Calculated properties

compound, symmetry, system, functional, remark, result
a shorted capacitor of wurtzite AlN (0001) between O-ended RuO2(100) electrodes, -, "8 cation planes thick, rutile RuO2 strained to fit the film, single domain", spin-polarized r²SCAN+rVV10 on geometries relaxed without spin, the same calculation in HSE06 missed its lab check; an electrode reconstructed; an interface reacted, electron barrier (interface that the polarization points away from) 3.73 eV; electron barrier (interface that the polarization points toward) 2.23 eV; hole barrier (interface that the polarization points away from) 1.16 eV; hole barrier (interface that the polarization points toward) 2.66 eV
unfunctionalized Cu2O(111), -, "ordered monolayer of the carboxylic acid C12H22O2 (R-COOH → RCOO* + H*, R = undec-10-enyl, H* on a surface anion), 4.84 molecules/nm², 3 per cell", rev-vdW-DF2, "this kind of calculation missed its lab check; such tilts were far too large; a non-stoichiometric surface may be more stable; not every molecule is bonded to the surface; protons moved, so the layer isn't quite the equation's product; includes a rearrangement of the surface", mean tilt of the tails from the surface normal 34.7 degrees
"C2H2* -> CHC* + H* on PtSi(011) with Si termination, in the b < a < c setting", -, -, rev-vdW-DF2, -, C-H distance in the transition state (breaking bond) 1.37 Å; magnitude of the transition state's imaginary frequency (rigid slab) 915 cm-1; net Bader charge on the adsorbate in the transition state -0.65 e; zero-point correction to the forward barrier -0.22 eV
cubic AlNi, #221, "unsupported (111) film with a thickness of 1.73 nm, made, 21-layer slab, Al-terminated on both sides", PBEsol on rescaled r²SCAN geometries, this method missed its lab check on elements' work functions, work function 4.31 eV
the gas-phase dissociative ionization e⁻ + Me-amd → CH3NCCH3⁺ + NMe + 2 e⁻, -, "parent molecule: the neutral radical of the N,N'-dimethylacetamidinato ligand", CCSD(T)//ωB97X-D3(BJ), not checked against measurements, thermochemical threshold energy at 0 K 9.01 eV
intermediate in the aqueous cleavage of the Si-O bond of Si(OH)3-OSiH3 (a cluster model of SiO2) by acetic acid, -, "3 further explicit waters, etchant at 1 mol/L, associative path; at this point: adduct", B3LYP-D4/C-PCM, -, Si-O distance (bond to the leaving group) 1.745 Å
"bare NiSi(010), in the setting Pnma, whose b is the shortest axis", -, "surface Ni atom (bonded to H and 4 Si, and to B of the adsorbate; 0.2 Å above the adsorbate-free surface's top heavy atom) beside reacted B2H6 (split into B2H5 (on Ni and Si) and H (on Si)), coverage 0.89 per nm²", r²SCAN ΔSCF on r²SCAN+rVV10 geometries, "its lab check passed, but had no case like this; the thin slab distorts; the surface is metastable, as it has a lower form; its calibration, in a metal, may not carry over; other products may be lower", "core-level Ni 2p3/2 binding energy (from the Fermi level, calibrated to one measured line) 853.08 eV"
Hf–O bond-breaking reaction of Hf(OH)3-OHf(OH)3 (HfO2 cluster model) in water with NH2OH as the O-nucleophile, -, "plus 3 explicit H2O, etchant conc. 1 M, route beginning with attachment of the incoming group to the metal", LC-ωPBE-D3(BJ)/SMD//B3LYP-D4, "this method missed its lab check; includes the metal's uptake of water; the metal may hold too few waters; forms with a further bridge, which can be much lower, were left out", "Gibbs energy of the reactant complex relative to the separated reactants (25 °C) -91.2 kJ/mol; Gibbs energy of the first transition state relative to the separated reactants (Hf-O forms and H transfer, 25 °C) -37.6 kJ/mol; Gibbs energy of the first intermediate relative to the separated reactants (with the bond whole and a new group other than water on the metal, 25 °C) -82.6 kJ/mol; Gibbs energy of the second transition state relative to the separated reactants (H transfer, 25 °C) -69.2 kJ/mol; Gibbs energy of the second intermediate relative to the separated reactants (with the bond whole and a new group other than water on the metal, 25 °C) -92.0 kJ/mol; Gibbs energy of the third transition state relative to the separated reactants (Hf-O breaks, 25 °C) -37.9 kJ/mol"
reaction of the silicon oxynitride model cluster Si(NH2)2(OH)-OSiH3 with HF and H3O⁺ in water to break the Si–O bond, -, "1 M pre-complexed etchant, +3 explicit H2O, associative route", ωB97M-V/SMD//B3LYP-D4, "this method missed its lab check; the change with temperature is unreliable; probably overstates the barrier, as another protonated group would leave first", "Gibbs energy barrier at 80 °C (largest rise from the reactants or any minimum reached first) 34.9 kJ/mol; log10 of the Eyring rate per bond in s⁻¹ (80 °C, 1 mol/L of preassociated etchant) 7.7"
beta-Ga2O3, -, "substitutional F impurity at the O site complexed with a substitutional N impurity at the O site, S = 1/2 center of charge +1 and roughly C1 symmetry, on one O site coordinated by 3 Ga at 1.91 Å on average and another by 3 Ga at 1.87 Å on average", HSE06, -, net spin on all the F atoms 0.00 electrons; net spin on all the Ga atoms -0.01 electrons; net spin on all the N atoms 0.89 electrons; net spin on all the O atoms 0.12 electrons
Si-terminated HfSi(210) slab with Si3H8 adsorbed (bulk axes b < c < a), -, -, RPBE//rev-vdW-DF2, the same calculation in rev-vdW-DF2 missed its lab check; an adsorbate has partly split, adsorption energy (negative if bound) -0.99 eV; formation energy (against SiH4(g) and H2(g)) -0.79 eV
surface reaction cyclo[CH2CH2CH2CH2CH2]* → cyclo[CH2CH2CH2CH2CH]* + H* over the Si-terminated (10-12) plane of TaSi2, -, -, rev-vdW-DF2, "this method missed its lab check; the barrier may be too low, as DFT didn't follow the whole path", activation barrier from the adsorbed reactant 1.22 eV; energy of the transition state relative to the gas-phase reactant 0.78 eV
Sn–O bond cleavage in Sn(OH)3-OSn(OH)3 (a cluster model of SnO2) by H3PO4 in aqueous solution, -, "explicit solvation by 3 extra H2O, etchant conc. 1 M, alternate mechanism to the lowest found, via initial addition of the new ligand to the metal", ωB97M-V/C-PCM//B3LYP-D4, "this method missed its lab check; the metal has fewer neighbors than in many solids, so may react far more easily than its film; the metal may hold too few waters; ωB97M-V's barriers on metals are below measured ones; forms with a further bridge, which can be much lower, were left out", Gibbs energy barrier at 25 °C (largest rise from the reactants or any minimum reached first) 62.5 kJ/mol
c-In2O3, -, "substitutional Y impurity at the In site, charge +1, spin 1/2, on the In site with 6 O at a mean 2.19 Å, about C2 symmetry, nucleus: In with 5 O at 2.10 to 2.20 Å, 2.53 Å from the atom with the most spin, mean of 2 alike", r²SCAN on HSE06 geometries, -, quadrupole coupling eQVzz/h of ¹¹⁵In -117 MHz; net spin on the atom (in its Voronoi cell) -0.003 electrons
CH3NC adsorbed on Co(0001), -, -, r²SCAN+rVV10//rev-vdW-DF2, the same calculation in rev-vdW-DF2 missed its lab check, "formation energy (against CH4(g), NH3(g) and H2(g)) 2.88 eV"
reaction NiCp2* + H* → Ni(Cp)* + CpH* on Ni-terminated δ-Ni2Si(100) (axes b < a < c), -, -, harmonic transition-state theory on RPBE//rev-vdW-DF2, "the path may rise further; only an estimate, as no saddle converged", "log10 of the forward rate constant in s⁻¹ (200 °C, per site at unit coverages) 0.2; log10 of the forward rate constant in s⁻¹ (300 °C, per site at unit coverages) 2.6; log10 of the forward rate constant in s⁻¹ (400 °C, per site at unit coverages) 4.3; log10 of the backward rate constant in s⁻¹ (300 °C, per site at unit coverages) -13.4"
otherwise hydrogen-terminated Ge(110) surface, -, "band of the bend of GeH bonded to three Ge (4 modes per cell) at the reacting site before the step H2S(g) → SH* + H* (at two bonded surface atoms (bare Ge and bare Ge)), in-plane cell area of 1.4 nm²", r²SCAN+rVV10, -, harmonic wavenumber (intensity-weighted mean) 574 cm-1; harmonic wavenumber with D in place of H 410 cm-1
gas-phase reaction Ru(EtCp)(dmpd) + SiH(NH2)3 → RuH(dmpd) + Si(NH2)3(cyclo[C(CH2CH3)CHCHCHCH]), -, "second reactant: a molecular model of a hydride on nitride; surface modeled: silicon nitride; dmpd: 2,4-dimethylpentadienyl", PBE0-D3(BJ)//ωB97X-D3(BJ), not checked against measurements, reaction enthalpy at 298 K 290.1 kJ/mol
"near-interface Si dangling bond (back bonds: 2 Si, 1 O) in Al2O3 on Si(001)", -, "in the silicon, 0.6 Å away from interface 1 with Al2O3, top (001) face", HSE06, one site in one model; this method missed its lab check, isotropic Si-29 hyperfine coupling of the atom with the most spin (charge state 0) -462.4 MHz
the reaction CCO* → C2* + O* on Ru(10-11), -, -, RPBE//rev-vdW-DF2, -, activation barrier from the adsorbed reactant 1.85 eV
CH2CH2CHCHCH ring adsorbed on Ir(211), -, -, rev-vdW-DF2, this method missed its lab check, formation energy (against CH4(g) and H2(g)) 2.70 eV
"titanium-doped ZrO2 in the polar Pca2_1 phase, Ti on 6.25% of cation sites", -, "(111) film, -2% biaxial strain, Zr30Ti2O64 SQS cell, homogeneous polarization switching via Pbcm with O crossing the cation planes", r²SCAN+rVV10, -, mean travel of the anions relative to the cations 0.661 Å; effective charge of an anion over its travel -2.02 e
gas-phase reaction MoCl4 + H2 → MoHCl3 + HCl, -, -, r²SCAN-D4//PBE0-D3(BJ), not checked against measurements; oxidative addition wasn't searched, "activation enthalpy at 298 K (one step, from separated reactants) 120.3 kJ/mol"
pristine Cu(111), -, "HfI4 adsorbed on a full inhibitor layer of pyridine (bound by pyridine → C5H4N* + ½ H2; 4.7 per nm²), A = 1.48 nm² per cell", optB88-vdW//r²SCAN+rVV10, not checked against measurements, molecular adsorption energy (negative if bound) -0.77 eV